First-principles data

## NbS4Sc (P2/m, monoclinic), 2D sheet, 2-layer-thick film
PBE results
work function Φ: 6.2 eV

## cubic boron monoarsenide
HSE06@PBE results
computed smallest valence-to-conduction band gap at the same k-point: 4.071 eV
experimental value: smallest direct gap 4.12 eV (298 K, ellipsometry)

## L12 MnZn3, (111)-oriented surface, film 8.8 angstroms in thickness
PBEsol results
remark: not the ground state
total magnetic moment per atom: 0.9 Bohr magnetons per atom

## F6VZr (I4/mmm, tetragonal)
r2SCAN results
computed largest energy gap near the Fermi level: 1.773 eV
computed energy separation between the highest filled and lowest empty states: 1.773 eV

## orthorhombic platinum monosilicide (Pnma, orthorhombic), (100)-oriented surface, film 11.2 angstroms in thickness
PBE results
remark: doubtful: it includes the strain energy of another functional's geometry
specific surface energy: 1.5 J/m²

## IrAgSi2 (Pmn21), (100) surface, 5.4 Å film
PBEsol results
work function Φ: 4.5 eV

## ClGa2ITe2 (P2/m, monoclinic), 2D sheet, 4-layer-thick film
LDA results
computed Eg: 1.4 eV

## Fe3Sn, (0001) film, about 8 Å thick, with Ga for the outermost Sn
PBEsol results
mean nearest-neighbor separation: 2.478 Å
vertical distance between the top and bottom atoms: 6.425 Å
dNN between a substituted site and the rest of the film: 2.669 Å

## GeSnTe2, 2D sheet
r2SCAN results
remark: doubtful
valence band maximum below the vacuum level: 3.9 eV

## Mg4O5Zn (C2/m, monoclinic), (100)-oriented surface, film 17.2 angstroms in thickness
PBE+rVV10L+U results
remark: doubtful: it includes the strain energy of another functional's geometry
specific surface energy: 3.3 J/m²

## Ga4TeSeS2, sheet
LDA results
remark: doubtful: it includes the strain energy of another functional's geometry
E_mix (reference: Ga2SeS and Ga2TeS sheets of the same type): 2.546 meV per atom

## AlBP2 (P3m1, trigonal), (11-20)-oriented surface, film 10.5 angstroms in thickness
PBE results
valence band maximum below the vacuum level: 4.8 eV

## tetragonal zirconium(IV) oxide, (100)-oriented surface, film 5.4 angstroms in thickness
PW91 results
remark: doubtful: it includes the strain energy of another functional's geometry
specific surface energy: 1.7 J/m²
experimental value: ZrO2 (tetragonal, P42/nmc): mean surface energy 0.9 J/m² (nanostructure, surface enthalpy, nanocrystalline samples, area from XRD crystallite size, oxide melt solution calorimetry)

## Ca3Ga8 (Immm), Zn substituting for Ga (site 2 of 4), 6.25% Zn
revPBE+D3(BJ) results
density of states within about 0.4 eV of the Fermi energy: 0.358 states/eV per atom

## B2 HfRu, (110)-oriented surface, film 4.5 angstroms in thickness
PBE results
remark: doubtful: it includes the strain energy of another functional's geometry
specific surface energy: 2.2 J/m²

## Hf2S2Se4Zr, 2D sheet
PBE results
unit cell dimension a: 3.739 Å
b-axis lattice constant: 19.44 Å
vertical distance between the top and bottom atoms: 3.241 Å

## AlBN2 (Cm, monoclinic), (010)-oriented surface, film 6.8 angstroms in thickness
LDA results
computed smallest valence-to-conduction band gap at the same k-point: 1.961 eV

## Al3As3In3P2Sb (P31m, trigonal), (10-10)-oriented surface, film 12.4 angstroms in thickness
r2SCAN results
CBM depth below vacuum: 3.8 eV

## Pb2TeS (R-3m), (11-20) surface, 4.4 Å film
PBEsol results
valence band maximum below the vacuum level: 4.8 eV

## AlF5Fe (Immm, orthorhombic), (100)-oriented surface, film 3.6 angstroms in thickness
PBE results
specific surface energy: 0.4 J/m²

## Cd3ZnSe4 (Cm), (010) surface, 8.4 Å film
PBEsol results
valence band maximum below the vacuum level: 5.8 eV

## PdTe4Zr (C2/m, monoclinic)
WC results
density of states within about 0.4 eV of the Fermi energy: 0.529 states/eV per atom

## Ca2SSe (P4/mmm, tetragonal)
r2SCAN results
V/N: 25 Å³ per atom

## 2H-GeSi
PBEsol results
computed Eg: 0.3 eV
experimental value: Si0.5Ge0.5 (alloy, amorphous): optical gap 1.45 eV (film, hydrogenated a-Si,Ge:H, about 50 at.% Ge, glow discharge, Tauc plot)